## AlBS3 [Cmc21]
r2SCAN meta-GGA results
ΔHf: -0.82 eV/atom

## Fe2Pd [P4/mmm]
r2SCAN meta-GGA results
ΔHf: -0.08 eV/atom